When Ni2GaSi3 in P-4m2 is calculated with r2SCAN meta-GGA, the net magnetic moment is 0.0 μB per atom.